Calculated properties

compound; symmetry; system; method; remark; result
SrSnO3; #63; (110)-oriented surface, 9.2 Å thick film; HISS; doubtful: it includes the strain energy of another functional's geometry; E_surf 1.20 J m⁻²
La6IrTe2; P-62m; -; DFT-HSE06; -; calculated E_gap 0.00 eV
La3ZnIn2; P4/mmm; (110) surface, 10.6 Å film; r2SCAN+rVV10+SOC; -; N(E) within ~0.2 eV of EF 0.744 states/eV per atom
K4PtP2; #166; neutral Pt_P center, vs. pure elements, 28 atoms/cell; DFT-r2SCAN; -; formation energy 1.83 eV
Ag8In2Sn; C2/m; (100) surface, 14.3 Å film; DFT-PBEsol; -; work function Φ 4.26 eV
CaPb2SnTe2S2; #10; -; MACE-MPA-0 (machine-learned potential); -; atomic volume 30.5 Å3/atom
RhPt3; R-3m; (10-10) surface, 7.9 Å film; DFT-PBEsol; -; work function Φ 5.52 eV
NbIr; #51; (001)-oriented surface, 4.8 Å thick film; DFT-r2SCAN; -; work function Φ 4.28 eV
Cs2MgI4; #139; -; DFT-PBEsol; -; "arithmetic mean of the Voigt and Reuss shear moduli 5.28 GPa; VRH-averaged elastic modulus E 14.00 GPa; stiffness matrix element C11 26.55 GPa; stiffness matrix element C12 5.55 GPa; stiffness matrix element C13 7.63 GPa; stiffness matrix element C33 26.15 GPa"
HfZrTiS6; #8; isolated sheet, 1L nanosheet; HLE16; -; conduction band minimum below the vacuum level 7.12 eV
TiTa2NbC4; #123; neutral Ta_Nb center, vs. pure elements, 32 atoms/cell; DFT-HSE06; doubtful: it includes the strain energy of another functional's geometry; formation energy -0.12 eV
Ti4Ru5Ge; #123; -; DFT-PBEsol; -; calculated E_gap 0.00 eV
Pb3Se2Te; #164; (11-20)-oriented surface, 8.8 Å thick film; vdW-DF3-opt2; -; conduction band minimum below the vacuum level 3.93 eV
Sc2RuAl3; #194; -; mBEEF; doubtful: it includes the strain energy of another functional's geometry; E_form -0.70 eV atom⁻¹
FeCuGe4; Fmmm; Mo substituting for Fe, 1 in 4; DFT (LDA); doubtful: it includes the strain energy of another functional's geometry; substitution energy E_sub 1.07 eV
CsRbPtC2; #156; (11-20)-oriented surface, 8.2 Å thick film; DFT-r2SCAN; -; E_surf 0.36 J m⁻²